DFT results

## acetic acid adsorbed on hydroxylated monoclinic ZrO2(-111), with 4.5 bridging OH per nm², adsorbed without dissociation, 0.75/nm²
r²SCAN+rVV10 results
remark: at best metastable, as a reacted form is lower in r2SCAN+rVV10; a bond of the surface opens
shortest O(adsorbate)-Zr(surface) bond length: 2.22 Å
shortest H-bond donated by the adsorbate (O–H···O, H···acceptor distance): 1.35 Å
largest adsorption-induced change in O-H bond length: 0.129 Å
largest adsorption-induced change in C-O bond length: -0.072 Å
largest adsorption-induced change in C-H bond length: 0.002 Å